r2SCAN+rVV10 predicts that the As (0001) [R-3m]/SrTiO3 (100) [Pm-3m] interface has a shortest distance across the interface of 3.02 Å and an interface dipole potential of -0.12 eV.

r2SCAN+rVV10 predicts that the Zr (0001) [P63/mmc]/Sr2PdO3 (001) [Immm] interface has a shortest distance across the interface of 2.02 Å and an interface dipole potential of 1.72 eV.

r2SCAN+rVV10 gives the TiIr3 (110) [Pm-3m]/MgB7 (001) [Imma] interface a shortest distance across the interface of 2.01 Å and an interface dipole potential of 0.48 eV.

r2SCAN+rVV10 gives the Zn (0001) [P63/mmc]/CuCrO2 (11-20) [R-3m] interface a shortest distance across the interface of 2.04 Å and an interface dipole potential of 0.16 eV.